{"compound": "Hf2ZnAl", "space_group": "P4/mmm", "method": "r2SCAN", "volume [A^3/atom]": 18}
{"compound": "CoAgCu6", "space_group": "Pmm2", "method": "HSE06", "volume [A^3/atom]": 13}